Calculated properties

Calculations on Li2InAlS2TeSe (P1, #1) with PBEsol (remark: doubtful: the result may have an error that comes from the set-up or the analysis) yield an avg. 1NN shell distance (Li site) of 2.502 Å.

Calculations on Li4NiPtSe4 (Cm, #8) with PBEsol yield an avg. 1NN shell distance (Li site) of 2.809 Å.

Calculations on Li4B4TeSSe6 (P1, #1) with HSE06 (remark: doubtful: the result may have an error that comes from the set-up or the analysis) yield an avg. 1NN shell distance (Li site) of 2.591 Å.

Calculations on Li4Hf2Se5S (Pm, #6) with PBEsol yield an avg. 1NN shell distance (Li site) of 2.916 Å.